Within HSE06, rhombohedral Sr<sub>3</sub>Lu<sub>4</sub>O<sub>9</sub> (R32, No. 155) is found to have a ΔH<sub>f</sub> of -3.29 eV per atom.
Within WC, In2GaAlP4 (I-4) (remark: doubtful: it includes the strain energy of another functional's geometry) is found to have a ΔH<sub>f</sub> of -0.36 eV per atom.
orthorhombic WTiSiN (Pmm2, No. 25) was studied in HSE06 (remark: doubtful: it includes the strain energy of another functional's geometry), where its ΔH<sub>f</sub> equals -0.43 eV per atom.
Within r2SCAN+SOC, monoclinic Sc<sub>6</sub>Si<sub>2</sub>Te<sub>3</sub>Se (C2, No. 5) is found to have a ΔH<sub>f</sub> of -1.27 eV per atom.
Within AM05, rhombohedral AlB<sub>6</sub>N<sub>4</sub>P<sub>3</sub> (R3m, No. 160) (remark: doubtful: it includes the strain energy of another functional's geometry) is found to have a ΔH<sub>f</sub> of -0.58 eV per atom.
Within r2SCAN+rVV10, monoclinic ordered CaS<sub>0.8</sub>Se<sub>0.2</sub> (C2/m, No. 12) (remark: doubtful: it includes the strain energy of another functional's geometry) is found to have a ΔH<sub>f</sub> of -2.47 eV per atom.
monoclinic ScInTe<sub>3</sub> (P2<sub>1</sub>/m, No. 11) was studied in PET-MAD-S 1.6+D3(BJ) (machine-learned potential), where its ΔH<sub>f</sub> equals -0.95 eV per atom.
Within r2SCAN+rVV10, monoclinic Ru<sub>3</sub>Ni<sub>2</sub>Al<sub>5</sub> (P2/m, No. 10) is found to have a ΔH<sub>f</sub> of -0.76 eV per atom.
tetragonal La<sub>3</sub>Sn (I4/mmm, No. 139) was studied in PBEsol, where its ΔH<sub>f</sub> equals -0.49 eV per atom.
orthorhombic Mg<sub>6</sub>CdO<sub>7</sub> (Immm, No. 71) was studied in PBEsol, where its ΔH<sub>f</sub> equals -2.53 eV per atom.
hexagonal AlSe (aluminum monoselenide) (P6<sub>3</sub>/mmc, No. 194) was studied in LDA, where its ΔH<sub>f</sub> equals -0.36 eV per atom.
Within LDA, ScHfN2 (R-3m) (remark: doubtful: it includes the strain energy of another functional's geometry) is found to have a ΔH<sub>f</sub> of -2.30 eV per atom.